Simulation summary

Compound	Symmetry	Method	Result
Zn3PtO5	Pmn21	r2SCAN	formation energy per atom -1.31 eV atom⁻¹
Y3N	No. 194	r2SCAN	maximum local moment m_max 0.37 μB; volume magnetization μ0M 0.00 T; magnitude of the spin polarisation P at the Fermi energy 0.00 %; FM stabilisation energy against the most favourable competing order -8.5 meV per magnetic atom